DFT results

Calculations on TiBr4 adsorbed on a full inhibitor layer of aniline (bound by aniline → C6H6N* + ½ H2; 1.9 per nm²), less one molecule per cell, on clean ruthenium (0001) surface (1.57 nm² periodic slab model) with rev-vdW-DF2//r²SCAN+rVV10 (remark: not checked against measurements; a better pose may have been missed) yield a molecular adsorption energy, E(surface + molecule) − E(surface) − E(molecule) of -1.14 eV.